[Cu(S2O3)(H2O)3]⁻(aq) (roughly seesaw, singlet, ligand bound by 1 S; ligand, in any protonation state: thiosulfate) was studied in ωB97M-V/SMD//B3LYP-D4 with 12 explicit outer waters, where its total IAO charge of the explicit outer hydration shell equals -0.12 e. yttrium-doped wurtzite Al0.75Sc0.25N (4.17% of cation sites) (zero stress, single Al34Sc12Y2N48 SQS, homogeneous polarization switching via the nonpolar h-BN-like phase) was studied in LDA (remark: the same calculation in r2SCAN+rVV10 missed its lab check; real films switch at far lower fields), where its forward intrinsic coercive field (maximum-slope estimate from the switching path) equals 13.4 MV/cm and its ideal coercive field from the steepest point of the switching energy profile, backward equals 12.7 MV/cm. Within r2SCAN+rVV10, HfO2:Ba (6.25 cat%) in the monoclinic P21/c phase with compensating V_O on 3.12% of sites (zero external stress, random alloy modelled by one Hf30Ba2O62 SQS) is found to have a mass density ρ of 9.786 g cm⁻³ and an ω_eff of the polar phonons of 320 cm⁻¹. Within CCSD(T)//ωB97X-D3(BJ), gaseous ZrCp(NH2) (name: amido(cyclopentadienyl)zirconium) (remark: not checked against measurements; a ground state's spin is unsure; spin-contaminated) is found to have an adiabatic electron affinity EA_ad of 0.50 eV and an anion vertical detachment energy of 0.49 eV. Within ωB97X-D3(BJ), gaseous ZnBr2⁻ (doublet, anion of: zinc dibromide) is found to have a charge on the Zn atom from Hirshfeld population analysis (HPA) of 0.02 e, a Hirshfeld atomic charge of each Br of -0.51 e, an unpaired spin population on zinc from Hirshfeld analysis of 0.77 and a Hirshfeld spin population per Br atom of 0.12. Within r2SCAN + one-dimensional multiphonon theory with HSE06 coupling, Mn replacing Ga (Mn(Ga)) in wurtzite GaN in P63mc, hexagonal (total magnetic moment 3 μB for q = +1 and 4 μB for q = 0) (remark: from an extrapolated curve; other routes probably dominate; such values missed their lab check badly, and real capture can be far faster) is found to have a direct non-radiative multiphonon capture cross-section for electrons at 300 K, defect initially in charge state +1 of 7e-19 cm². CH2CHNCH2 adsorbed on Si-terminated NiSi2(111) was studied in detailed balance with unit sticking on RPBE//rev-vdW-DF2 (remark: the same calculation in rev-vdW-DF2 missed its lab check on binding energies), where its log10(kd/s⁻¹) for desorption at 200 °C equals 8.3, its log10(kd/s⁻¹) for desorption at 300 °C equals 10.1 and its log10(kd/s⁻¹) for desorption at 400 °C equals 11.3. the reaction CHC(C)O* + O* → CC(C)O* + OH* on Mo(321) was studied in harmonic transition-state theory on r2SCAN+rVV10//rev-vdW-DF2 (remark: the same calculation in rev-vdW-DF2 missed its lab check on barriers), where its lg(kf/s⁻¹) at 200 °C, site-normalised, unit coverages equals -6.4, its lg(kf/s⁻¹) at 300 °C, site-normalised, unit coverages equals -3.0, its lg(kf/s⁻¹) at 400 °C, site-normalised, unit coverages equals -0.5 and its log10 kb (s⁻¹ per site, unit coverages) at 300 °C equals 3.3.